Calculated properties

Al(CH$_{3}$)$_{3}$/Rh(100) by r2SCAN+rVV10//rev-vdW-DF2 (remark: the same calculation in rev-vdW-DF2 missed its lab check on binding energies) → harmonic Gibbs free energy of adsorption at 10 Pa and 200 °C -1.37 eV, harmonic Gibbs free energy of adsorption at 10 Pa and 300 °C -1.07 eV, harmonic Gibbs free energy of adsorption at 10 Pa and 400 °C -0.77 eV
CH$_{3}$NH$_{2}$/RuAl(110) with mixed Al/Ru termination by RPBE//rev-vdW-DF2 (remark: the same calculation in rev-vdW-DF2 missed its lab check on binding energies) → harmonic Gibbs free energy of adsorption at 10 Pa and 200 °C 0.63 eV, harmonic Gibbs free energy of adsorption at 10 Pa and 300 °C 0.87 eV, harmonic Gibbs free energy of adsorption at 10 Pa and 400 °C 1.12 eV
CH$_{3}$C(CH$_{2}$)OH on η2-CuAl(001), Al/Cu termination, axes chosen so that b < c < a by r2SCAN+rVV10//rev-vdW-DF2 (remark: the same calculation in rev-vdW-DF2 missed its lab check on binding energies) → harmonic Gibbs free energy of adsorption at 10 Pa and 200 °C -0.43 eV, harmonic Gibbs free energy of adsorption at 10 Pa and 300 °C -0.15 eV, harmonic Gibbs free energy of adsorption at 10 Pa and 400 °C 0.14 eV
HCN/D0_23-ZrAl$_{3}$(110) (Al-terminated) by r2SCAN+rVV10//rev-vdW-DF2 (remark: the same calculation in rev-vdW-DF2 missed its lab check on binding energies) → harmonic Gibbs free energy of adsorption at 10 Pa and 200 °C -0.66 eV, harmonic Gibbs free energy of adsorption at 10 Pa and 300 °C -0.40 eV, harmonic Gibbs free energy of adsorption at 10 Pa and 400 °C -0.14 eV
CH$_{3}$CH(CH$_{3}$)NCHCHNC(CH$_{2}$)CH$_{3}$ on the Al-terminated (100) surface of NiAl by rev-vdW-DF2 (remark: this method missed its lab check on binding energies) → harmonic Gibbs free energy of adsorption at 10 Pa and 200 °C -3.36 eV, harmonic Gibbs free energy of adsorption at 10 Pa and 300 °C -3.01 eV, harmonic Gibbs free energy of adsorption at 10 Pa and 400 °C -2.66 eV